Calculated properties

the reaction CH3CHCH3* → CH3CHCH2* + H* on Si/Ti-terminated Ti5Si3(0001); RPBE//rev-vdW-DF2 (remark: the program warned about an electronic state; the barrier may be too low, as DFT didn't follow the whole path); forward barrier E$_a$,fwd, referenced to the adsorbed reactant 0.89 eV
Re atom dissolved interstitially in amorphous TaC, seeded in the largest open-volume sites and relaxed, site-averaged; RPBE on r²SCAN geometries (remark: the same calculation in r2SCAN missed its lab check; a learned potential made the glass; the glass settled further at some sites; other atoms move most in some hops; single hops understate the barrier to diffusion); minimum single-hop barrier 1.41 eV
clean C54 TiSi$_2$(001) surface, surface Ti atom (bonded to 7 Si, and to F and C of the adsorbate; level with the adsorbate-free surface's top heavy atom; one of 2 alike) beside intact adsorbed CF2, adsorbed at an areal density of 0.64/nm²; r²SCAN ΔSCF on r²SCAN+rVV10 geometries (remark: its lab check passed, but had no case like this; the thin slab distorts; the surface is metastable, as it has a lower form; at best metastable, as a reacted form is lower); Ti 2p3/2 relative binding energy (substrate line set to zero) 0.52 eV; initial-state contribution to the Ti 2p3/2 core-level shift relative to the substrate peak 0.94 eV; final-state contribution to the Ti 2p3/2 core-level shift relative to the substrate peak -0.42 eV
SiO$_2$(101) (α-cristobalite, 4.9 single silanols/nm²), reaction O-Ge(OMe)3* + H2O → O-Ge(OH)(OMe)2* + MeOH (co-reactant's ligand exchange; following O-H* + Ge(OMe)4 → O-Ge(OMe)3* + MeOH; the grafted Ge is bonded to one O of the surface), slab area 1.63 nm² per cell; r²SCAN+rVV10; ZPE correction to the activation energy relative to the adsorbed state -0.01 eV; zero-point energy correction to the transition-state energy relative to the separated reactants 0.11 eV; vibrational zero-point contribution to the adsorption energy ΔE$_{ads}$ in the pre-reaction complex 0.12 eV; reaction zero-point energy change ΔZPE (infinitely separated reactants to infinitely separated products) 0.06 eV
near-interfacial V_O in an amorphous La$_2$O$_3$/SiO$_2$ bilayer, both layers amorphous, at a depth of 5.8 Å in amorphous SiO$_2$ from interface 2, 2-fold coordinated by Si, E$_F$ = E$_{VBM}$ of a-La$_2$O$_3$, relative to molecular O$_2$; HISS (remark: one site in one model; not checked against measurements); formation energy, charge state +1 4.41 eV; formation energy, charge state 0 6.27 eV
short-circuited IrO$_2$(100)/Pca2_1-ZrO$_2$(001)/IrO$_2$(100) heterostructure with each electrode terminated by its O plane, 8 cation planes thick, rutile IrO2 strained to fit the film, single domain, polarization counted from cubic fluorite, polarized from bottom to top, with one O moved from the film's outermost layer into the electrode at the top interface, one per 80 Å², neutral cell; PBEsol on r²SCAN+rVV10 geometries (remark: the same calculation in r2SCAN+rVV10 missed its lab check; an electrode reconstructed; the film didn't stay uniform, so its phase and any polarization are only the starting ones); energy to transfer that O atom into the electrode 5.59 eV
monoclinic ordered Ga$_{0.125}$Al$_{0.875}$N [Cm], point defect $\mathrm{Sr_{Al}}$, ordered alloy, substitution at a 2a site surrounded by 4 nitrogen atoms on average 1.90 Å away, grown to best favour this substitution, with strontium and aluminum chemical potentials of -1.28 and -2.23 eV referenced to the pure elements; r²SCAN with HSE06 band edges + a polaron self-interaction correction (remark: not converged with the cell's size; not checked against measurements); formation energy (charge 0, Fermi level at VBM) 4.87 eV
Y$_3$Al$_5$O$_{12}$ garnet, point defect $\mathrm{Pd_{i}}$; G0W0@r²SCAN + r²SCAN relaxation energies (remark: a lower state may be missing; less sure for a partly filled d or f shell; an unsure finite-size correction; the host's gap may be too narrow; not converged with the cell's size; not checked against measurements); (3+/2+) level relative to the valence band maximum 1.14 eV
Mn at the Σ7(321)[$\bar{1}$11] symmetric tilt GB in bcc Mo, on Mo sites, solute coverage 5.38 atoms/nm²; LDA (remark: the solute changed the boundary's structure; the functionals differ on the solute's moment); Mn impurity moment 0.71 μB
reaction TiF4* → TiF3* + F* on Al-terminated γ-TiAl(110) precovered with 3.7 CH3CH(CH2)CH3 per nm², cell cross-section 1.37 nm^2; optB88-vdW//rev-vdW-DF2 (remark: the same calculation in rev-vdW-DF2 missed its lab check on clean surfaces' barriers; the surface itself rearranges; may include a further rebuilding of the surface; any barrier to entering the layer is left out); transition-state level on the energy profile, with the gas-phase reactant as zero -1.18 eV
F-43m InSb containing 4.5×10²⁰ cm⁻³ of Sc_In defects (3.12% of In sites), periodically repeated neutral impurity, at the pure host's r2SCAN+rVV10 lattice constants, SOC not included; TASK on r²SCAN geometries (remark: not checked against measurements); no. of free carriers per dopant (host conduction or valence band) 0.00
Mg diffusion along the Σ9 (221)[1-10] symmetric tilt grain boundary in fcc Al; r²SCAN (remark: this method missed its lab check); energy barrier for migration along [11$\bar{4}$] of the pair formed by Mg on an Al site and an Al vacancy 0.96 eV; Mg interstitial/interstitialcy migration energy, [1$\bar{1}$0] direction 0.55 eV; Mg interstitial/interstitialcy migration energy, [11$\bar{4}$] direction 0.87 eV
normal Si-N bond near the interface of a nitrided SiO$_2$ layer on the polar faces of 4H-SiC, 0.3 Å into the amorphous SiO2 from interface 1, the Si face, (0001), of 4H-SiC against nitrided SiO2, total charge 0, reaction: Si-N + HF → Si-F + H-N; r²SCAN (remark: one path at one site in one model; an end point may not be fully relaxed; more than one step, with one saddle converged; the path dips below its start; only H's modes are counted, with one too many at the saddle; not checked against measurements); ZPE(TS) − ZPE(initial state), H isotope 0.047 eV; ΔE$_{ZPE}$‡ (forward, D) 0.033 eV; zero-point shift of the backward barrier, protium 0.010 eV; ΔZPE of the reverse barrier with deuterium 0.007 eV; zero-point energy correction to the reaction energy, with hydrogen 0.037 eV; reaction-energy shift from zero-point motion for ²H 0.026 eV
A-La$_2$O$_3$, ($\mathrm{v_{O}}$–$\mathrm{Al_{La}}$) defect complex, charge state -1, total spin 1/2, O site with CN = 4 (avg. O–La 2.39 Å), point group ≈ Cs; PBEsol on HSE06 geometries; N↑ − N↓ summed over all Al atoms -0.01 electrons; N↑ − N↓ summed over all La atoms 0.64 electrons; N↑ − N↓ summed over all O atoms 0.36 electrons
HF-induced indium–oxygen bond cleavage in [In(OH)$_3$–OSi(OH)$_3$]⁻ (a molecular model of indium silicate) in aqueous medium, 3 additional explicit water molecules, 1 M etchant, pathway in which the metal first binds the incoming group; ωB97M-V/SMD//B3LYP-D4 (remark: this method missed its lab check; includes the metal's uptake of water; the metal may hold too few waters; forms with a further bridge, which can be much lower, were left out); ΔE‡_el (separated reactants → TS1, In-F bond formation) -93.5 kJ/mol
amorphous In-Ga-Zn oxide (In:Ga:Zn = 10:1:1), O vacancy holding one H (charge 0; as H on metal; the missing O was bonded to 3 In; nearest metals In at 2.1 Å, In at 2.1 Å, In at 3.1 Å, In at 3.7 Å and Ga at 3.7 Å); HSE (remark: not checked against measurements; a learned potential made the glass; it may ionize in a larger cell); relative energy referenced to the average of the two adjacent charge states (if positive, not stable at any Fermi level) 0.54 eV
interstitial H near the interface of amorphous Al2O3 on SnO(001), 5.3 Å into SnO off interface 2, relaxed to 1 O bond(s) at charge +1 and to 2 Sn bond(s) at charge -1; HSE06+D3(BJ) (remark: one site in one model; a metastable level; this method missed its lab check; includes rebonding); 1D configuration coordinate offset ΔQ, charge states 0/-1 7.0 amu^½ Å
hexagonal Pd$_2$Si [P$\bar{6}$2m], point defect $\mathrm{W_{i}}$; r²SCAN (remark: not checked against measurements; a lower, disordered structure isn't counted; it pushes an atom of Pd off its site); W defect formation energy (reference: elemental bulk W) 2.74 eV
amorphous indium-gallium oxide (3:1 In:Ga), O atom (bonded to 3 In; 2.54 Å from the defect) at an O vacancy (charge +2; the missing O was bonded to 2 In and 2 Ga; nearest metals Ga at 2.3 Å, In at 2.3 Å, Ga at 2.4 Å, In at 2.6 Å and Ga at 3.4 Å); HSE06 on r²SCAN geometries (remark: such values missed their lab check; a learned potential made the glass; includes a lasting rearrangement of the glass); nuclear quadrupole coupling constant C_Q of ¹⁷O 4.84 MHz
a shorted capacitor of tetragonal (P4mm) PbZr0.5Ti0.5O3 (001) between TiN(001) electrodes, 17 cation planes thick, ending in PbO, ordered alloy, rock-salt TiN strained to fit the film, abrupt single-domain model; RPBE on r²SCAN+rVV10 geometries (remark: the same calculation in r2SCAN+rVV10 missed its lab check; the electrode is strained by up to 5.5%; sensitive to spin; a band edge is near the Fermi level in r2SCAN+rVV10, so carriers may spill into the film; electrons in the film probably pin an interface's barrier; includes any change in the interface's bonding); Φ$_n$(P away from electrode) − Φ$_n$(P toward electrode) -0.43 eV
cyclo[C(CHCH)CHCHCHCH] adsorbed on Al/Ru-terminated RuAl(110); rev-vdW-DF2; q$_{ads}$ (Bader) -1.12 e; adsorption-induced work function change at a coverage of one adsorbate per 1.01 nm² -0.66 eV; highest-frequency harmonic mode of the adsorbate 3096 1/cm
Al(N(CH$_3$)$_2$)F fragment adsorbed on the aluminum-terminated (10$\bar{1}$1) surface of Ni$_2$Al$_3$; r²SCAN+rVV10//rev-vdW-DF2 (remark: the same calculation in rev-vdW-DF2 missed its lab check); ΔE$_f$ (vs. Al(s), CH$_4$(g), NH$_3$(g), HF(g), H$_2$(g)) -1.35 eV
amorphous gallium-zinc oxide (5:1 Ga:Zn), Ga atom (bonded to 4 O at 1.82 to 1.86 Å) (the highest in coupling of 3 such), defect-free, melt-quenched sample 3; HSE06 on r²SCAN geometries (remark: such values missed their lab check; a learned potential made the glass); C_Q (e²qQ/h) of ⁷¹Ga 16.1 MHz
CdF2(111), ligand transfer F* + BCl3 → Cl* + BFCl2, which hands Cl to a top Cd atom (originally bonded to 7 F), 1.50 nm² cell; r²SCAN+rVV10 (remark: not checked against measurements); adsorption energy before reaction (negative if bound) -1.62 eV; energy change of reaction, separated reactants to products after desorption -1.37 eV; reaction energy from the separated reactants to the adsorbed products, before desorption -1.70 eV; energy of the desorbed gaseous product relative to its adsorbed state 0.33 eV
lithium and silicon co-doped AlN, rocksalt phase, at 2.08% and 4.17% of the cation sites, respectively, stress-free, Al$_{45}$Si$_2$LiN$_{48}$ SQS supercell, one configuration; r²SCAN+rVV10; effective coordination number (ECN) of Al 5.9; mean interatomic distance from Al to its bonded neighbors 2.014 Å; effective coordination number (ECN) of Li 6.0; mean interatomic distance from Li to its bonded neighbors 2.105 Å; effective coordination number (ECN) of Si 6.0; mean interatomic distance from Si to its bonded neighbors 1.931 Å
SiCl$_3$ adsorbed on Cl-precovered (5.2 nm⁻²) Si-terminated NiSi$_2$(111), cell cross-section 1.15 nm^2; rev-vdW-DF2; shortest Si(adsorbate)–Si(surface) bond length 2.40 Å; maximum Cl-Si bond length within the adsorbate 2.08 Å
hexagonal wurtzite Al$_{0.67}$Sc$_{0.33}$N(0001) slab between the Ti-terminated (111) surfaces of two TiN electrodes shorted together, 8 cation planes thick, ordered alloy with zigzag chains of the rarer cation, rock-salt TiN strained to fit the film, abrupt single-domain model, with Al in place of all the outermost cations at its top interface, polarized toward the top interface; LDA on r²SCAN+rVV10 geometries (remark: not checked against measurements; the electrode is strained by up to 5.6%); change in conduction band offset at the top electrode relative to the stoichiometric interface -0.12 eV
hydroxylated α-Al$_2$O$_3$(0001) surface (15.3 bridging OH nm⁻²), reaction O-AlH2(NEtMe2)* + H2O → O-AlH(OH)(NEtMe2)* + H2 (co-reactant's ligand exchange; following O-H* + AlH3(NEtMe2) → O-AlH2(NEtMe2)* + H2; the grafted Al is bonded to one O and one OH of the surface), periodic surface cell, 1.37 nm²; RPBE//r²SCAN+rVV10 (remark: not checked against measurements); adsorption energy before reaction (negative if bound) -0.16 eV
Cl-doped wurtzite CdS (P6₃mc) with Cl on 2.78% of the S sites (5.5×10²⁰ cm⁻³), periodically repeated neutral impurity, at the pure host's r2SCAN+rVV10 lattice constants, SOC not included; TASK on r²SCAN geometries (remark: the same calculation in HSE06 missed its lab check); Fermi level position with respect to the valence band edge (E$_F$ − E$_v$) 3.535 eV; doping-induced increase in optical bandgap 0.895 eV; electron effective mass from the plasma frequency 0.400 mₑ; unscreened plasma frequency 1.38 eV
clean InN(11$\bar{2}$0) surface, reaction N2H4(g) → N2H3* + H* (dissociative adsorption; N2H3 goes to the In atom and H to the N atom) at two bonded surface atoms (bare In and bare N), periodic surface cell, 1.40 nm²; r²SCAN+rVV10 (remark: this method missed its lab check on barriers; a higher saddle may lie on the way); activation energy from the adsorbed state 1.17 eV; TS energy vs. separated reactants -0.89 eV; reverse barrier from an intermediate 0.59 eV
amorphous Ga2O3, O atom (bonded to 2 Ga at 1.76 to 1.83 Å), defect-free, quenched sample 5; HSE06 on r²SCAN geometries (remark: such values missed their lab check; a learned potential made the glass); nuclear quadrupole coupling constant C_Q of ¹⁷O 5.90 MHz
a-InGaZnO$_4$ obtained at a quenching rate of 3 K ps⁻¹, Ga atom (bonded to 4 O; 2.89 Å from the defect) at an O vacancy holding one H (charge -1; as H on metal; the missing O was bonded to 1 In, 1 Ga and 1 Zn; nearest metals Ga at 1.6 Å, In at 1.9 Å, Zn at 1.9 Å, Ga at 3.2 Å and In at 3.5 Å); r²SCAN (remark: not checked against measurements; a learned potential made the glass; metals trap two of the electrons, and in HSE06 such forms are almost never as stable as charge +1; includes a lasting rearrangement of the glass; without the cell's charged background, about 0.2 eV higher per unit of positive charge; with the core hole its sign may differ); initial-state Ga 1s core-level binding energy shift relative to the Ga average in the defect-free film 0.36 eV; Ga 1s BE shift (initial state only, same atom, defective minus pristine) -0.07 eV